Simulation summary

Within B3LYP-D4/C-PCM with no outer waters, the dication [La(NH₃)(OH)(H₂O)₇]²⁺ in water (tricapped trigonal prismatic, singlet) is found to have a bond length from La to ammonia of 2.709 Å, a bond length from La to hydroxide of 2.472 Å, a shortest bond length from La to water of 2.655 Å and a longest bond length from La to water of 2.847 Å.